First-principles data

With r²SCAN, we obtain for Ti3Cu4 (#139) a d_NN(Cu–Cu) of 2.54 Å and a distance between the nearest titanium and copper atoms of 2.61 Å.
With r2SCAN+rVV10 shifted to the HSE06 gap, we obtain for CaTc2O8 (#164) a direct absorption onset at α = 1 μm⁻¹ of 4.61 eV, a calculated absorption onset relative to the band gap of 0.06 eV, a direct absorption onset at α = 10 μm⁻¹ of 4.70 eV, a coefficient of direct absorption for 589 nm light of 0.00 per μm and an ideal PCE at 0.5 μm absorber thickness (direct transitions only) of 0.0 %.